| Formula | Space group | System | experiment | Functional | Remark | Result |
|---|---|---|---|---|---|---|
| Mg3TeO6 | R3 | Ho on Mg's site, site 3a at 0 0 0.49, in the growth that favours it most | - | r²SCAN with HSE06 band edges | further charges may be stable | formation energy for E<sub>F</sub> in the middle of the band gap 0.31 eV |
| triclinic As6 Ba2 O11 | P1 | - | - | DFT (r2SCAN) | - | one-dimensional rms displacement of Ba atoms at 0 K 0.041 Å; one-dimensional rms displacement of As atoms at 0 K 0.043 Å; one-dimensional rms displacement of O atoms at 0 K 0.068 Å |
| diamond cubic elemental silicon | - | interstitial Mn | Si (Fd-3m): defect level above the valence band 0.27 eV (for Mn, double donor, interstitial, activation energy), defect level above the valence band 0.25 eV (for Mn, double donor (+/++), interstitial) | r²SCAN with HSE06 band edges | - | ε(2+/1+) − E<sub>v</sub> 0.27 eV; E<sub>c</sub> − ε(2+/1+) 0.88 eV |
| trigonal Mo1 Ni1 P8 | P-31c | - | - | r²SCAN with spin–orbit coupling | The undoped crystal's own electrons and holes change the coefficient by 10 μV/K or more up to 10²¹ per cm³ at 300 K, up to 10²¹ at 600 K and up to 10²¹ at 900 K, and the second set's often at heavier doping and lower temperature too. Those values hang on the overlap, and on giving electrons and holes the same relaxation time. r2SCAN can close a real gap | Seebeck coefficient at zero doping and 900 K with 1/τ(E) ∝ DOS(E) -3 uV/K |
| Li2HfO3 | C2/c | Nb on Hf's site, in the growth that favours it most | - | r²SCAN with HSE06 band edges | - | charge-state +1 formation energy (E<sub>F</sub> at the VB maximum) -3.45 eV; charge-state 0 formation energy (E<sub>F</sub> at the VB maximum) 0.98 eV; charge-state -1 formation energy (E<sub>F</sub> at the VB maximum) 5.79 eV; charge-state -2 formation energy (E<sub>F</sub> at the VB maximum) 11.13 eV; charge-state -3 formation energy (E<sub>F</sub> at the VB maximum) 17.27 eV |
| EuCoF6 | P-1 | - | - | r²SCAN+U shifted to the HSE06 gap | - | direct absorption onset at α = 1 μm⁻¹ 4.27 eV; calculated E<sub>onset</sub> − E<sub>g</sub> 0.08 eV; direct absorption onset at α = 10 μm⁻¹ 5.11 eV; 589 nm absorption coefficient due to k-conserving transitions 0.00 per μm; photovoltaic efficiency limit of a 0.5 μm film from direct optical transitions 0.0 % |
| C8H20AuF6N4P | C2/m | 197Au Mössbauer spectrum | - | r²SCAN+rVV10 | - | quadrupole splitting (QS) at the Au site -10.66 mm/s; zz component of the Au electric-field-gradient tensor in its principal axis system -100 ×10²¹ V/m²; Au-site field-gradient asymmetry parameter 0.09 |
| rhombohedral BaTiO3 | R3m | interstitial Ba, in the growth that favours it most | - | r²SCAN with HSE06 band edges | - | charge-state +2 formation energy (E<sub>F</sub> at the VB maximum) 2.06 eV; charge-state +1 formation energy (E<sub>F</sub> at the VB maximum) 5.61 eV |
| hexagonal germanium(IV) oxide | - | complex formed by Al at the Ge position and interstitial H | - | hybrid DFT (HSE06) | the host may rearrange around Al_Ge–H_i(-2); at or just beyond a band edge in HSE06 | ε(0/2-) − E<sub>v</sub> 5.63 eV; E<sub>c</sub> − ε(0/2-) -0.08 eV |
| orthorhombic Ca1 In4 Rh1 | Pmma | mobile electrons | - | HSE06 with spin–orbit coupling | - | thermoelectric power (TEP) at 600 K with doping of 1e+18 per cubic centimetre 2 uV/K; thermoelectric power (TEP) at 600 K with doping of 1e+19 per cubic centimetre 2 uV/K; thermoelectric power (TEP) at 600 K with doping of 1e+20 per cubic centimetre 2 uV/K |
| monoclinic N6 Si2 Sr5 | C2/c | valence-band holes | - | HSE06 with spin–orbit coupling | - | (S²σ/τ)_max at T = 600 K 15 ×10¹⁰ W/(m K² s); (S²σ/τ)_max at T = 900 K 19 ×10¹⁰ W/(m K² s) |
| orthorhombic Al2 Ca3 Ge2 | Immm | - | - | HSE06 with spin–orbit coupling | - | Seebeck coefficient at zero doping and 900 K with 1/τ(E) ∝ DOS(E) -7 uV/K |
| monoclinic Fe1 Pt3 V1 | C2/c | - | - | r²SCAN with spin–orbit coupling | - | magnetic anisotropy constant K 4.21 MJ/m³; magneto-crystalline anisotropy energy E<sub>MCA</sub> 0.94 meV per magnetic atom; μ₀H_a 28 T; magnetic hardness parameter κ 6.03; upper bound on (BH)_max 29 kJ/m³ |
| tetragonal Au1 Pt4 Zn1 | P4/mmm | - | - | DFT (r2SCAN) | - | zz component of the Au electric-field-gradient tensor in its principal axis system -2.25 ×10²¹ V/m²; Au-site field-gradient asymmetry parameter 0.00; absolute value of the nuclear quadrupole coupling constant of gold 29.8 MHz; highest pure quadrupole resonance frequency of gold 14.9 MHz |
| zircon-type lutetium vanadate | - | Mg at the Lu position | - | r²SCAN with HSE06 band edges | - | Huang–Rhys factor (lower bound) for electron capture in the 0 charge state 10.6 |
| CdZnSe2 | R3m | interstitial Cd, in the growth that favours it most | - | r²SCAN+rVV10 with HSE06 band edges | further charges may be stable | formation energy for E<sub>F</sub> in the middle of the band gap 0.73 eV |